First-principles data

Ag2BeGeSe4 (space group Aem2) by PBEsol+D3(BJ) (remark: doubtful: it includes the strain energy of another functional's geometry) → energy difference ΔE with respect to the I-4 ordered configuration 72.97 meV per atom
MnCo2 (space group Fd-3m) by PET-OMat-S (machine-learned potential) → lowest optical-branch frequency at the BZ center (negative for an imaginary mode) 143.6 cm^-1
GeMgSe3Zn (space group P3m1), pressure: 1.5 GPa by SCAN+rVV10 → cell volume per atom 20.0 Å³/atom
Ag2Au9Cu (space group Cmmm) by r2SCAN+SOC → density of states N(E) averaged over approximately E_F ± 0.4 eV 0.271 states/eV per atom
Ge9Si2Sn (space group P-4m2) by r2SCAN meta-GGA → computed direct gap E_g,dir 0.325 eV
CoCuNiTi (space group F-43m), in the TiCoCuAl lattice by r2SCAN+SOC (remark: doubtful) → density of states N(E) averaged over approximately E_F ± 0.2 eV 0.805 states/eV per atom, largest atomic spin magnetic moment 1.695 μ_B, maximum absolute local orbital moment 0.058 μ_B
AgCa2CuLa2Pd2 (space group Cm), pressure: 1 GPa by MS-B86bl → computed band gap 0.00 eV
KNaMnH6 (space group P4/nmm) by DFT-LDA → cell volume per atom 11.8 Å³/atom